Calculated properties

Crystal & System & Theory & Remark & Initial-state In 1s binding-energy shift (relative to its element's mean in the defect-free film) [eV] & Initial-state In 1s binding-energy shift (relative to the same atom without the defect) [eV] \\
\hline
amorphous InGaZnO4 (cooled at 270 K/ps) & In atom (bonded to 6 O; 2.63 Å from the defect) at interstitial H (charge +1; as a hydroxyl; nearest metals Ga at 2.4 Å, In at 2.6 Å, In at 2.8 Å, Zn at 2.9 Å and Ga at 3.1 Å) & r2SCAN & not checked against measurements; a learned potential made the glass; without the cell's charged background, about 0.2 eV higher per unit of positive charge; with the core hole its sign may differ & 0.06 & 0.16 \\